Computed values

* B_Ge at a Ge dangling-bond site backed by three Ge atoms near the Ge(001)/HfO2 interface, bottom interface Ge(001)/HfO2, no. 2, 0.6 Å on the Ge side: r2SCAN meta-GGA (remark: one site in one model; one charge is only metastable; the same calculation in HSE06 missed its lab check) E_t − E_v (0/-1), Ge 0.32 eV
* interstitial H in the GeO2/Ge(001) interface region, 2.5 Å on the Ge side of interface 2, coordinated by 1 O at charge +1 and by 1 Ge at charge -1: r2SCAN meta-GGA (remark: one site in one model; one charge is only metastable; includes a wider rearrangement of the stack; the same calculation in HSE06 missed its lab check) E_t − E_v (0/-1), Ge -0.04 eV